First-principles data

Calculations on Y3NiAl3Si2 in P-62m, #189 with DFT (r2SCAN) yield a crystal density of 4.54 g/cm3, an E_compound − E_competing phases of -13 meV atom⁻¹, a cohesive energy Ec of 4.89 eV atom⁻¹ and an electronic DOS g(EF) of 0.40 per eV per atom.
With DFT (r2SCAN), we obtain for Cs2CaOsH6 in Fm-3m a theoretical electronic band gap of 1.41 eV.